Formula & Space group & System & Theory & Remark & Result \\
\hline
Rh$_2$Si & Pnma, No. 62 & randomly located silicon vacancy defects (V_Si), Si-site fraction 19%, overall site fraction 6.2/100, no phonons, direction-averaged & PBEsol + Kubo-Greenwood & not checked against measurements; may be somewhat high, as the method gives the perfect crystal a resistivity too; the perfect host distorts too & residual resistivity ρ$_0$ 85.8 μΩ·cm; specific residual resistivity of the defects ρ$_0$/c 14 μΩ cm per % of sites \\
scandium trialuminide (Al$_3$Sc) & Pm$\bar{3}$m, No. 221 & anti-site disordering, LRO parameter 0.74, ordered = 1, random = 0, no phonons, orientation-averaged & LDA + Kubo-Greenwood on PBEsol geometries & not checked against measurements & residual resistivity ρ$_0$ 91.1 μΩ·cm \\